Q: What does DFT (r2SCAN) give for CsAgSn2O3 (space group C2)?
A: The mean distance between the silver site and the 6 closest atoms is 2.760 Å.

Q: What does hybrid DFT (HSE06) give for Ag4HClBr2 (space group P2/m)?
A: The mean distance between the silver site and the 6 closest atoms is 2.722 Å.

Task: estimate the DFT (r2SCAN) result for AgSr$_2$LaSe$_4$ (space group P2/m, no. 10).
Answer: mean distance between the silver site and the 6 closest atoms 3.030 Å

Task: estimate the DFT (r2SCAN) result for Ag$_2$TiCrS$_4$ (space group P2/m, no. 10) (remark: doubtful).
Answer: mean distance between the silver site and the 6 closest atoms 3.109 Å

Task: estimate the DFT (r2SCAN) result for Ag$_2$AcLaSe$_4$ (space group P2/m, no. 10).
Answer: mean distance between the silver site and the 6 closest atoms 2.972 Å

Q: What does DFT (r2SCAN) give for Ag2TlInI4 (space group P2/m)?
A: The mean distance between the silver site and the 6 closest atoms is 3.091 Å.